{"compound": "zircon-type ScPO4", "space_group": "I4_1/amd", "system": "under uniaxial strain of +1.5% in the [110] direction", "method": "PBEsol", "minimum optical phonon frequency ω_min at the Γ point (imaginary modes negative) [1/cm]": 121.6, "mean clamped-ion dielectric constant": 3.833, "zero-frequency electronic refractive index (directional average)": 1.958}
{"compound": "GeSi7", "space_group": "Pmm2", "system": "applied [100]–[010] shear of +1.5%", "method": "GFN1-xTB (tight binding)", "minimum optical phonon frequency ω_min at the Γ point (imaginary modes negative) [1/cm]": 92.35}
{"compound": "Ag3Bi2AsS6", "space_group": "P-3m1", "method": "PET-OMat-S (machine-learned potential)", "minimum optical phonon frequency ω_min at the Γ point (imaginary modes negative) [1/cm]": -159.2}
{"compound": "Si2CGe", "space_group": "P-4m2", "method": "r²SCAN", "minimum optical phonon frequency ω_min at the Γ point (imaginary modes negative) [1/cm]": 167.3}
{"compound": "PbTiO3", "space_group": "R3m", "system": "with the lattice vectors of BaTiO3", "method": "PBEsol", "minimum optical phonon frequency ω_min at the Γ point (imaginary modes negative) [1/cm]": 51.72, "mean clamped-ion dielectric constant": 7.318, "zero-frequency electronic refractive index (directional average)": 2.705, "ne − no": -0.216, "experiment": "unstrained PbTiO3 (P4mm): electronic permittivity 7 (300 K); unstrained PbTiO3 (tetragonal, P4mm): refractive index 2.75 (at 589 nm)"}
{"compound": "GaSbCl3I3", "space_group": "P3", "method": "MACE-MPA-0+D3(BJ) (machine-learned potential)", "minimum optical phonon frequency ω_min at the Γ point (imaginary modes negative) [1/cm]": 40.36}
{"compound": "Sn3SeTe2", "space_group": "P-3m1", "system": "-2.25% biaxial (0001) strain at constant perpendicular cell length", "method": "PET-OMAD-S (machine-learned potential)", "minimum optical phonon frequency ω_min at the Γ point (imaginary modes negative) [1/cm]": 54.87}
{"compound": "Ti2SiGe", "space_group": "Pmmm", "system": "+2.4% biaxial strain in the (100) plane, other dimensions held", "method": "PBE", "minimum optical phonon frequency ω_min at the Γ point (imaginary modes negative) [1/cm]": 53.08}
{"compound": "Sc2O2S", "space_group": "P6_3/mmc", "system": "under uniaxial strain of +1% in the [1-100] direction", "method": "PBEsol", "minimum optical phonon frequency ω_min at the Γ point (imaginary modes negative) [1/cm]": 98.23, "mean clamped-ion dielectric constant": 6.459, "zero-frequency electronic refractive index (directional average)": 2.541}
{"compound": "SnPbSSe", "space_group": "R3m", "method": "PBEsol", "minimum optical phonon frequency ω_min at the Γ point (imaginary modes negative) [1/cm]": 44.18}
{"compound": "WSTe", "space_group": "R3m", "system": "ε_biax = +0.5% in the (0001) plane", "method": "PBE+D3(BJ)", "minimum optical phonon frequency ω_min at the Γ point (imaginary modes negative) [1/cm]": 152.7, "mean clamped-ion dielectric constant": 15.01, "zero-frequency electronic refractive index (directional average)": 3.874}
{"compound": "Pb2TeS", "space_group": "P4/mmm", "system": "applied [110]–[001] shear of +1.8%", "method": "PBE", "minimum optical phonon frequency ω_min at the Γ point (imaginary modes negative) [1/cm]": -89.40}
{"compound": "Ta2PtCu", "space_group": "P4/mmm", "method": "EAM (force field)", "remark": "doubtful: it relaxed to a cell whose proportions differ from the given one's by over 8%", "minimum optical phonon frequency ω_min at the Γ point (imaginary modes negative) [1/cm]": 96.38}
{"compound": "Cu3Au-type PaIr3", "method": "PBEsol", "minimum optical phonon frequency ω_min at the Γ point (imaginary modes negative) [1/cm]": 130.4}
{"compound": "Li3Ag", "space_group": "Fm-3m", "system": "ε_biax = +0.8% in the (001) plane", "method": "PBEsol", "minimum optical phonon frequency ω_min at the Γ point (imaginary modes negative) [1/cm]": 171.3}
{"compound": "InN", "system": "applied [11-20]–[0001] shear of +1.5%", "method": "PBE+D3(BJ)", "minimum optical phonon frequency ω_min at the Γ point (imaginary modes negative) [1/cm]": 79.61}
{"compound": "HfSi3C4", "space_group": "R3m", "method": "PBEsol", "minimum optical phonon frequency ω_min at the Γ point (imaginary modes negative) [1/cm]": 46.61}
{"compound": "beta-tin Si", "space_group": "I4_1/amd", "system": "under uniaxial strain of +4.5% in the [110] direction", "method": "MACE-MPA-0 (machine-learned potential)", "minimum optical phonon frequency ω_min at the Γ point (imaginary modes negative) [1/cm]": 133.1}
{"compound": "GeSiN2O", "space_group": "Cm", "system": "ε_biax = -0.75% in the (100) plane", "method": "PBEsol", "minimum optical phonon frequency ω_min at the Γ point (imaginary modes negative) [1/cm]": 211.6, "mean clamped-ion dielectric constant": 3.729, "zero-frequency electronic refractive index (directional average)": 1.931}
{"compound": "PbSiAs2", "space_group": "R3m", "system": "+0.75% biaxial strain in the (0001) plane", "method": "MACE-MPA-0+D3(BJ) (machine-learned potential)", "minimum optical phonon frequency ω_min at the Γ point (imaginary modes negative) [1/cm]": -26.05}
{"compound": "ScGa2B3N6", "space_group": "Cm", "method": "PBEsol", "minimum optical phonon frequency ω_min at the Γ point (imaginary modes negative) [1/cm]": 76.83, "mean clamped-ion dielectric constant": 6.296}
{"compound": "wurtzite InAs", "method": "PBE", "minimum optical phonon frequency ω_min at the Γ point (imaginary modes negative) [1/cm]": 39.56}
{"compound": "CoAl2", "space_group": "P-3m1", "method": "PBE", "minimum optical phonon frequency ω_min at the Γ point (imaginary modes negative) [1/cm]": 172.0}
{"compound": "alpha-Mg", "system": "ε_biax = -2.4% in the (11-20) plane", "method": "PBEsol", "minimum optical phonon frequency ω_min at the Γ point (imaginary modes negative) [1/cm]": 130.4}
{"compound": "LuScTe2", "space_group": "R-3m", "method": "SevenNet-0 (machine-learned potential)", "minimum optical phonon frequency ω_min at the Γ point (imaginary modes negative) [1/cm]": 75.64}
{"compound": "WMoSe4", "space_group": "P-6m2", "system": "ε_biax = -1.2% in the (0001) plane", "method": "GFN1-xTB (tight binding)", "minimum optical phonon frequency ω_min at the Γ point (imaginary modes negative) [1/cm]": 20.61}
{"compound": "VCoSi", "space_group": "F-43m", "system": "ε_biax = +2% in the (001) plane", "method": "PBEsol", "minimum optical phonon frequency ω_min at the Γ point (imaginary modes negative) [1/cm]": 284.7}
{"compound": "Nowotny–Juza LiZnP", "method": "PBE", "minimum optical phonon frequency ω_min at the Γ point (imaginary modes negative) [1/cm]": 225.0}
{"compound": "SnGeSe2", "space_group": "Pmc2_1", "method": "rVV10", "minimum optical phonon frequency ω_min at the Γ point (imaginary modes negative) [1/cm]": 25.30}
{"compound": "In3AlGaN5", "space_group": "Cm", "method": "MACE-MPA-0 (machine-learned potential)", "minimum optical phonon frequency ω_min at the Γ point (imaginary modes negative) [1/cm]": 77.78}
{"compound": "InGaAs2", "space_group": "P3m1", "system": "ε_biax = -0.75% in the (11-20) plane", "method": "r²SCAN", "minimum optical phonon frequency ω_min at the Γ point (imaginary modes negative) [1/cm]": 48.69}
{"compound": "Al4P2AsSb", "space_group": "P-42m", "method": "GFN1-xTB (tight binding)", "minimum optical phonon frequency ω_min at the Γ point (imaginary modes negative) [1/cm]": 51.26}